Simulation summary

Sm₄AlSe₂ (Cmcm) by r2SCAN+rVV10 (remark: 4f moments left out) → net magnetic moment 0.00 μB per atom
BaCaMgP₂ (Cmc2₁) by r2SCAN+rVV10 → net magnetic moment 0.00 μB per atom
LaCoSb₃ (Pbcm) by r²SCAN (remark: the magnetic order is undecided) → net magnetic moment 0.13 μB per atom
Ti₆ON (P3̄1c) by r²SCAN → net magnetic moment 0.00 μB per atom
Ti5Al2C3 (R-3m) by r²SCAN → net magnetic moment 0.00 μB per atom
Ba₃Fe₂O₆ (P2₁/c) by HSE → net magnetic moment 0.00 μB per atom
Th2Cu2Pb (Cmmm) by r²SCAN → net magnetic moment 0.00 μB per atom
Ag₂GaBS₄ (I4̄) by r²SCAN → net magnetic moment 0.00 μB per atom
Mn₃Si₂Se₆ (P3̄1c) by r²SCAN → net magnetic moment 0.45 μB per atom
ZrPdSn (P6₃/mmc) by r2SCANh → net magnetic moment 0.00 μB per atom
ZnZrN₂ (I4₁/amd) by r²SCAN → net magnetic moment 0.00 μB per atom
Li₈Mn₅O₁₀ (P1) by r2SCAN+U → net magnetic moment 0.00 μB per atom
Ca₂Si₅N₈ (Cc) by r2SCAN+rVV10 → net magnetic moment 0.00 μB per atom
Ca₃Ni₂O₇ (Cmc2₁) by r²SCAN → net magnetic moment 0.00 μB per atom
Fe₇Ge₄ (Cmcm) by r²SCAN (remark: the magnetic order is undecided) → net magnetic moment 1.14 μB per atom
BaSnS₃ (Pnma) by HSE → net magnetic moment 0.00 μB per atom